- PSeSiTeY4 (P2/m): revTPSS (remark: doubtful: it includes the strain energy of another functional's geometry) energy of mixing from Y4SiPSe2 and Y4SiPTe2 in the P2/m structure 14.67 meV/atom